formula, space group, case, functional, remark, result
gas-phase dissociative electron attachment e⁻ + Ir(hfac)(cod) → Ir(cod) + hfac⁻, -, "cod: 1,5-cyclooctadiene, hfac: hexafluoroacetylacetonato", B2GP-PLYP-D3(BJ)//ωB97X-D3(BJ), not checked against measurements, thermochemical onset at 0 K 1.55 eV
clean Mo(110), -, "reaction Mo(NMe2)4 → Mo(NMe2)3* + NMe2* (Mo(NMe2)4 = tetrakis(dimethylamido)molybdenum) at a full inhibitor layer of acetic acid (bound by AcOH → C2H3O* + O* + ½ H2; 3.9 per nm²), less one molecule per cell,, 1.54 nm² cell, gas at 10 Pa", transition-state theory on optB88-vdW//r2SCAN+rVV10, "not checked against measurements; each molecule is taken to wait as the bound ion; its electronic state is in doubt; the adsorbed precursor is ionized, so this holds only at about one per cell; with estimated vibrations", "Arrhenius activation energy Ea with the adsorbed state as initial state, T = 250 °C 0.34 eV; log10 of the forward rate constant from the adsorbed state (s⁻¹) at 250 °C 6.2; log10 of the forward rate per site in s⁻¹ at 250 °C, ignoring the reverse reaction 4.1"
"Zr-doped β-Ga2O3 (C2/m, 2.5% of Ga sites substituted, 9.5×10²⁰ cm⁻³)", -, "periodic array of neutral dopants, site beside 6 O, at the undoped r2SCAN lattice, no spin-orbit coupling", LAK on r2SCAN geometries, the same calculation in HSE06 missed its lab check, Burstein–Moss shift of the undoped host at the same electron concentration in the rigid-band approximation 1.027 eV; optical mass for the same number of electrons added to the frozen bands of the undoped host 0.427 m_0; unscreened plasma energy of the undoped host in the rigid-band approximation at the same electron concentration 1.75 eV
O interstitial near the o-HfO2(100)/a-SiO2 interface, -, "6.2 Å into the amorphous SiO2 from interface 2, bonded to 2 Si at charge 0, bonded to 2 Si at charge -2", TASK, one site in one model; shallow levels aren't counted; its depth differs with its charge, stable charge q for EF at the VBM of orthorhombic HfO2 0.00 e; favoured charge state with the Fermi level at the conduction band edge of orthorhombic HfO2 -2 e
one Kr atom on free-standing graphene with a ten-atom hole (two fused rings) whose 8 rim atoms each carry one H, -, -, transition-state theory on RPBE-D3(0) on r2SCAN+rVV10 geometries, "not checked against measurements; rough, by a factor of ten or more; no tunnelling", log₁₀ of the per-pore translocation rate in s⁻¹ from gas at 25 °C and 1 bar 4.1; log₁₀ of the per-pore translocation rate in s⁻¹ from gas at 400 °C and 1 bar 5.3
amorphous oxide of In and Ga in the atomic ratio 3:1, -, "13 O atoms (those within 4 Å of the defect) at an O vacancy holding one H (charge +1; as H on metal; the missing O was bonded to 3 In and 1 Ga; nearest metals In at 2.1 Å, In at 2.4 Å, In at 2.5 Å, Ga at 3.2 Å and Ga at 3.4 Å)", r2SCAN meta-GGA, "not checked against measurements; a learned potential made the glass; includes a lasting rearrangement of the glass; without the cell's charged background, about 0.2 eV higher per unit of positive charge", initial-state ⟨EB(defect) − EB(no defect)⟩ for the O 1s level of the same atoms -0.03 eV
IGZO, R3m, "germanium-on-gallium substitution (GeGa), ordered model, charge +1, no free-carrier scattering, 1e20 defects/cm³, averaged over directions", PBEsol (partly with r2SCAN force constants) + T-matrix and Boltzmann transport, "the same calculation in r2SCAN missed its lab check on dopants that give free carriers; the defect's scattering is probably a little low; the real, disordered material conducts heat much less well; probably a little high, from the phonon mesh", "lattice thermal conductivity suppression (1 − κL/κL,0) at 300 K 1.9 %; 1/κ_defective − 1/κ_pristine at 300 K 0.83 m K/kW"
one Ag adatom on free-standing monolayer h-BN with a four-atom hole (one N and its three neighbours) whose 6 rim atoms are replaced by O, -, where it lands, r2SCAN+rVV10, -, electrons lost by Ag according to Bader charge analysis 0.04 e; Hirshfeld moment on Ag 0.81 μ_B; total magnetisation 1 μ_B; d_min(Ag–O) 3.04 angstrom; d_min(Ag–B) 3.35 angstrom